Computed values

r²SCAN gives one H atom captured by the Co monovacancy in cubic CoSi (P2_13) (H neighboring 2 Co and 1 Si, vacancy creation included, reference states: H2(g) for added H, elemental cobalt for removed Co) (remark: not checked against measurements) an E_sol (no ZPE) of 1.90 eV and a solution energy E_sol including zero-point energy of 1.95 eV.
PBEsol on HSE06 geometries gives O_N-O_N in AlN (charge +1, spin 1/2, about Cs symmetry, nucleus: Al with 4 N at 1.88 to 1.90 Å, 5.3 Å from the atom with the most spin) (remark: this charge is never the stable one) a ²⁷Al C_Q of -1.70 MHz and a net spin within the atom's Voronoi cell of 0.014 electrons.
r²SCAN ΔSCF gives a Ga atom (neighbours O at 1.82, 1.85 and 1.86 Å; H at 1.56 Å; nearest metal Ga at 3.01 Å; 1.56 Å from the defect) at an O vacancy holding two H (charge +2; as one H on metal and a hydroxyl; the missing O was bonded to 2 In and 2 Ga; nearest metals Ga at 1.8 Å, In at 2.4 Å, Ga at 2.4 Å, In at 2.4 Å and Ga at 3.4 Å) in amorphous In-Ga-O with In:Ga = 3:1 (remark: not checked against measurements; a learned potential made the glass; without the cell's charged background, about 0.2 eV higher per unit of positive charge) a Ga 2p BE shift vs. mean Ga BE of the defect-free film of -0.18 eV.
HSE06 on r²SCAN geometries predicts that an O atom (bonded to 2 Ga and 1 Zn; 2.54 Å from the defect) at an O vacancy holding one H (charge +1; as H on metal; the missing O was bonded to 3 Ga and 1 Zn; nearest metals Ga at 1.8 Å, Ga at 2.0 Å, Ga at 2.4 Å, Zn at 2.6 Å and Ga at 3.6 Å) in amorphous In-Ga-Zn oxide (In:Ga:Zn = 1:4:1) (remark: such values missed their lab check; a learned potential made the glass) has a nuclear quadrupole coupling constant C_Q of ¹⁷O of 6.18 MHz.
harmonic transition-state theory on r²SCAN+rVV10//rev-vdW-DF2 gives dissociation of adsorbed SiH3Cl into SiH3* and Cl* on Si-terminated NbSi2(10-12) bearing 3.9 N(CH3)2 per nm² (supercell area of 1.53 nm²) (remark: the same calculation in rev-vdW-DF2 missed its lab check on clean surfaces' barriers; an adsorbed state may be short-lived; the layer rearranges into a higher form than its reference, and a lower one may exist; only an estimate, as no saddle converged) a base-10 logarithm of the forward reaction rate constant in s⁻¹ at 200 °C of 9.8, a base-10 logarithm of the forward reaction rate constant in s⁻¹ at 300 °C of 10.0 and a base-10 logarithm of the forward reaction rate constant in s⁻¹ at 400 °C of 10.1.
rev-vdW-DF2 predicts that an ordered monolayer of the amine C6H7N (R-NH2 → RNH2*, R = phenyl) on bare θ-TaN(0001), Ta termination (coverage 4.48 molecules nm⁻², 2 per surface cell) (remark: this kind of calculation missed its lab check; such changes were mostly too negative; a ring has leant over, and binds through its carbons) has a work function change upon coating of -2.34 eV.
PBEsol on HSE06 geometries gives Cu_i-S_O in quartz (SiO2) (P3_221) (charge 0, spin 1/2, about C1 symmetry, nucleus: S with 2 Si at 2.04 to 2.42 Å and 1 Cu at 2.22 Å, part of the defect, 2.22 Å from the atom with the most spin) (remark: this charge is never the stable one) a ³³S nuclear quadrupole coupling constant of 14.8 MHz and a net spin within the atom's Voronoi cell of 0.225 electrons.
rev-vdW-DF2 gives the reaction Ir(acac)(CO)2* + O* → Ir(acac)(CO)* + CO2* on Ir(111) precovered with 7.4 O per nm² (1.61 nm² cell, acac: acetylacetonate) (remark: this method missed its lab check on clean surfaces' barriers; the barrier may be too low, as DFT didn't follow the whole path) an E_act vs. separately adsorbed reactants of 1.72 eV.
r²SCAN predicts that N_O in anatase TiO2 (I4_1/amd) (net spin moment: 1 μB for charge +6, 0 μB for charge +5, metastable defect configuration for charge +5) (remark: it has rearranged away from the named sites; one charge is never the lowest (negative U); an unsure charge correction; from an extrapolated curve; such barriers missed their lab check, and real ones can be far lower) has a Marcus barrier height for electron trapping at the defect with charge +6 of 0.00 eV.
r²SCAN+rVV10 with HSE06 band edges gives Co on Cd's site in Mg3CdTe4 (P-43m) (an ordered alloy) (remark: this method missed its lab check) a minimum stable charge q_min of -1 e.
r²SCAN+rVV10 predicts that the polar Pca2₁ phase of ZrO2 with 6.25 cat.% Eu and compensating vacancies on 1.56% of O sites (unstressed, one Zr30Eu2O63 special quasi-random structure, single-domain, long axis labelled 1, positive 3 along the polarization relative to the fluorite parent phase) (remark: not checked against measurements) has an elastic modulus C44 of 74 GPa, an elastic modulus C55 of 75 GPa and an elastic modulus C66 of 109 GPa.
rev-vdW-DF2 gives surface-bound atomic fluorine on molybdenum (100) (fluorine in the energetically favored site, area density 1.3 nm⁻²) (remark: this method missed its lab check on pure metals) an E_ads of F vs. HF(g) − ½ H2(g), negative if exothermic of -1.68 eV.
HISS predicts that W on Hf's site near the interface of amorphous HfO2 on monolayer WS2 (5.7 Å into the amorphous HfO2 from interface 1, at a site bonded to 6 O) (remark: one site in one model; one charge is only metastable; the same calculation in HSE06 missed its lab check) has a defect level (+1/0) above the valence band edge of monolayer WS2 of 2.33 eV.
HSE06 predicts that Pt_Be in wurtzite BeO (P6_3mc) has a free-to-bound emission linewidth at 300 K (electron capture in charge state 0) of 0.95 eV.
harmonic transition-state theory on optB88-vdW//rev-vdW-DF2 gives dissociation of adsorbed CH2C(CH)N into adsorbed CH2CN and CH on Al/Cu-terminated η2-CuAl(001) (axis setting b < c < a) (remark: the same calculation in rev-vdW-DF2 missed its lab check on barriers) a log₁₀(k_−1/s⁻¹), reverse step, per site with θ = 1 for each reacting adsorbate, T = 300 °C of -0.4.
ωB97X-D3(BJ) predicts that the gas-phase reaction Hf(N(CH3)2)3Cp + cyclo[NHSiH2NHSiH2] → Hf(NHSiH2NHSiH2(cyclo[CHCHCHCHCH]))(N(CH3)2)3 (second reactant: a molecular model of a silazane ring of two Si; surface modeled: silicon nitride) has a reacting Hf-C bond length in reactant 1 of 2.51 angstrom, a Mayer bond order of the reacting Hf-C bond in the first reactant of 1.60 and a Hirshfeld stockholder charge of the first reactant's hafnium atom of 0.63 e.